compound; space group; system; theory; result
La₂FeAlO₆; P4/mmm, no. 123; at 20 GPa; PBEsol; "density of states within about 0.2 eV of the Fermi energy 0.232 states/eV per atom; spin polarisation of the electronic states near the Fermi level -57.47 %"
VNCl; Cmmm; at 4 GPa; LDA; "density of states within about 0.2 eV of the Fermi energy 0.504 states/eV per atom; spin polarisation of the electronic states near the Fermi level 42.15 %; max. atomic spin moment ms 0.676 μB"
VMo₂CrN₄; P6̄m2, no. 187; shear strain of +5.4% between the [112̄0] and [0001] directions; WC; density of states within about 0.2 eV of the Fermi energy 0.469 states/eV per atom
CoAg₂Cu; Pmm2, no. 25; (001) biaxial strain, ε = +3%; PBEsol; "density of states within about 0.2 eV of the Fermi energy 1.031 states/eV per atom; spin polarisation of the electronic states near the Fermi level -71.81 %; max. atomic spin moment ms 1.661 μB; energy difference ΔE with respect to the unstrained lattice 15.43 meV per atom; half-trace of the in-plane stress tensor (compression negative) 5.670 GPa"